DFT results

SevenNet-0 (machine-learned potential) gives a sheet of Mg2SnBr6 (-3% biaxial strain in its plane) an energy relative to the unstrained cell of 8.955 meV/atom and a mean in-plane stress, positive in tension of -1.056 N/m. PET-OMAD-S (machine-learned potential) predicts that SiMo4Ge7 (space group Pm) (+3% biaxial strain parallel to (001)) has an energy relative to the unstrained cell of 28.26 meV/atom and a mean in-plane stress, positive in tension of 9.420 GPa. MACE-MPA-0+D3(BJ) (machine-learned potential) gives scandium gallium aluminum nitride (Sc3GaAlN5) (space group I4mm) (-1.5% biaxial strain parallel to (001)) an energy relative to the unstrained cell of 6.137 meV/atom and a mean in-plane stress, positive in tension of -6.482 GPa. PBE+D3 gives In3P2As (space group P3m1) (-1% biaxial strain parallel to (0001)) an energy relative to the unstrained cell of 2.180 meV/atom and a mean in-plane stress, positive in tension of -1.314 GPa. rigid-ion Morse (force field) predicts that strontium tin titanium oxide (Sr2SnTiO6) (space group I4/m) ((100) plane strained biaxially by -1.5%, remaining dimensions unchanged) (remark: doubtful) has an energy relative to the unstrained cell of 7.266 meV/atom and a mean in-plane stress, positive in tension of -6.314 GPa. PET-OMat-S (machine-learned potential) predicts that NiWO4 (space group P2/c) (-2% biaxial strain in the (100) plane) has an energy relative to the unstrained cell of 7.203 meV/atom and a mean in-plane stress, positive in tension of -5.197 GPa. PET-OMAD-S (machine-learned potential) gives a 2D sheet of tungsten molybdenum sulfide (WMoS4) (in-plane uniaxial ε = -0.75%, ⊥ shortest lattice translation) an energy relative to the unstrained cell of 0.608 meV/atom and a uniaxial stress, positive in tension of -0.906 N/m. MACE-MPA-0 (machine-learned potential) gives MgZn2O3 (space group Cc) (-3% uniaxial strain along [001]) an energy relative to the unstrained cell of 4.005 meV/atom and a uniaxial stress, positive in tension of -3.421 GPa.